Calculated properties

rVV10 predicts that niobium disulphide (NbS2) in R-3m, no. 166 has a N(E) within ~0.2 eV of E_F of 0.660 states/eV per atom and a mean Fermi velocity ⟨v_F⟩ of 4.049 10⁵ m/s.

r2SCAN meta-GGA predicts that AuCuY2 in Fm-3m, no. 225 has a N(E) within ~0.2 eV of E_F of 0.527 states/eV per atom and a mean Fermi velocity ⟨v_F⟩ of 4.942 10⁵ m/s.

HISS gives BaMgAg2Al in Imm2 a N(E) within ~0.2 eV of E_F of 0.468 states/eV per atom.

r2SCAN+rVV10 gives AgInSe2 in R-3m (-1.5% uniaxial strain along [1-100]) a N(E) within ~0.2 eV of E_F of 0.228 states/eV per atom, a mean Fermi velocity ⟨v_F⟩ of 3.603 10⁵ m/s, a ΔE vs. the undeformed cell of 1.267 meV per atom and a uniaxial stress (+ tensile, − compressive) of -1.224 GPa.

r2SCAN meta-GGA predicts that AuZn2Zr in F-43m, no. 216 has a N(E) within ~0.2 eV of E_F of 0.339 states/eV per atom, a mean Fermi velocity ⟨v_F⟩ of 6.716 10⁵ m/s, a free-carrier plasma energy averaged over all directions of 5.202 eV and a directionally averaged resistivity–mean free path product of 13.62 10⁻¹⁶ Ω m².

GAM gives Al5Mo3 in Cmmm, no. 65 (at the lattice parameters of Ta3Al5) a N(E) within ~0.2 eV of E_F of 0.851 states/eV per atom.

DFT (PBEsol) predicts that BaLa in Cmmm, no. 65 has a N(E) within ~0.2 eV of E_F of 1.806 states/eV per atom, a mean Fermi velocity ⟨v_F⟩ of 2.551 10⁵ m/s, a free-carrier plasma energy averaged over all directions of 3.690 eV and a directionally averaged resistivity–mean free path product of 13.82 10⁻¹⁶ Ω m².

DFT (PBEsol) gives NiRhAl2 in Fm-3m a N(E) within ~0.2 eV of E_F of 0.609 states/eV per atom, a mean Fermi velocity ⟨v_F⟩ of 4.908 10⁵ m/s, a free-carrier plasma energy averaged over all directions of 6.477 eV and a directionally averaged resistivity–mean free path product of 7.442 10⁻¹⁶ Ω m².

TM predicts that GaMg2Si in Amm2, no. 38 (remark: doubtful: the cell isn't fully relaxed) has a N(E) within ~0.2 eV of E_F of 0.217 states/eV per atom and a mean Fermi velocity ⟨v_F⟩ of 8.335 10⁵ m/s.

DFT-LDA predicts that MnPd5 in Cmmm has a N(E) within ~0.2 eV of E_F of 1.251 states/eV per atom, a spin polarization P close to the Fermi level of 16.24 % and a maximum site-projected spin moment of 3.739 Bohr magnetons.

LDA (VWN) gives AgAl4Cu in P4/mmm, no. 123 (at the lattice parameters of AgCuGa4) a N(E) within ~0.2 eV of E_F of 0.261 states/eV per atom.

DFT-LDA predicts that Co2InMn in Fm-3m, no. 225 has a N(E) within ~0.2 eV of E_F of 0.693 states/eV per atom, a mean Fermi velocity ⟨v_F⟩ of 1.990 10⁵ m/s, a spin polarization P close to the Fermi level of 60.79 % and a maximum site-projected spin moment of 2.684 Bohr magnetons.

WC predicts that C2CdGe3 in P3m1, no. 156 (at 5 gigapascals) has a N(E) within ~0.2 eV of E_F of 0.256 states/eV per atom.

r2SCAN+D3(BJ) predicts that Sr2MgAlIn2 in Cm (+2.25% uniaxial strain along [010], other dimensions held) has a N(E) within ~0.2 eV of E_F of 0.381 states/eV per atom, a ΔE vs. the undeformed cell of 3.825 meV per atom and a uniaxial stress (+ tensile, − compressive) of 1.815 GPa.

DFT (PBEsol) predicts that Mo3RuW2 in P4/mmm, no. 123 has a N(E) within ~0.2 eV of E_F of 0.958 states/eV per atom, a Voigt–Reuss–Hill shear modulus of 115.9 GPa, a Young's modulus E in the Hill approximation of 307.6 GPa, an elastic constant C11 of 447.3 GPa, an elastic constant C12 of 225.4 GPa and an elastic constant C13 of 224.2 GPa.

AM05 gives CaIn5Li in P4/mmm, no. 123 (at the lattice parameters of CaZnIn5) a N(E) within ~0.2 eV of E_F of 0.470 states/eV per atom.

HSE06 hybrid DFT predicts that MoTaV6 in P4/mmm, no. 123 has a N(E) within ~0.2 eV of E_F of 1.194 states/eV per atom.

r2SCAN meta-GGA gives CsCl-type RuTi (strained +6.75% in shear between [001] and [110]) a N(E) within ~0.2 eV of E_F of 0.228 states/eV per atom, a mean Fermi velocity ⟨v_F⟩ of 7.426 10⁵ m/s, a ΔE vs. the undeformed cell of 18.85 meV per atom and a shear stress of 6.282 GPa.

DFT-LDA predicts that VNi5 in Cmmm has a N(E) within ~0.2 eV of E_F of 1.067 states/eV per atom.

DFT-LDA predicts that IrLu2Ni3 in R-3m, no. 166 has a N(E) within ~0.2 eV of E_F of 0.874 states/eV per atom.

r2SCAN meta-GGA predicts that Ba2Ga2Sr in P-3m1, no. 164 has a N(E) within ~0.2 eV of E_F of 0.647 states/eV per atom, a free-carrier plasma energy averaged over all directions of 1.919 eV, an intraband plasma energy for polarisation parallel to the basal plane of 2.041 eV, a Drude plasma energy ħω_p along the c axis of 1.648 eV, a directionally averaged resistivity–mean free path product of 51.74 10⁻¹⁶ Ω m² and a basal-plane resistivity scaling figure of merit (ρ_0λ) of 46.02 10⁻¹⁶ Ω m².

optPBE-vdW predicts that Mg3CuNi2In3 in P-62m has a N(E) within ~0.2 eV of E_F of 0.348 states/eV per atom.

DFT-LDA gives NPtSc2Ti in P4/mmm, no. 123 a N(E) within ~0.2 eV of E_F of 0.890 states/eV per atom.

r2SCAN meta-GGA gives Mo2RhCo in Pmmm a N(E) within ~0.2 eV of E_F of 0.571 states/eV per atom and a mean Fermi velocity ⟨v_F⟩ of 5.225 10⁵ m/s.